Simulation summary

compound	symmetry	system	functional	remark	(2+/2-) CTL above the VBM [eV]	pressure coefficient of the (+2/-2) charge transition level with respect to the valence band edge [meV/GPa]	linear pressure coefficient of E_CBM − ε(+2/-2) [meV/GPa]
monoclinic HfZrO₄	Pc, No. 7	C substitutional on O (CO), ordered alloy, lowest-energy configuration for each charge state	HSE06	not checked against measurements	3.05	4	7